r²SCAN predicts that Rh3Be5 (space group Cmmm) has an average Bader volume of Rh of 22.7 Å³ and an average Bader volume of Be of 2.4 Å³.